Calculated properties

Q: What does r2SCAN, against HSE06's band edges give for a nickel interstitial (Ni$_{\mathrm{i}}$) in Al$_{4}$GeO$_{8}$ (C2/m, no. 12)?
A: The donor ionisation energy (E$_{C}$ − E$_{D}$) is 0.74 eV, the acceptor transition level relative to the valence band maximum is 5.22 eV and the deepest defect energy level (above the VBM or below the CBM, whichever is closer) is 2.62 eV.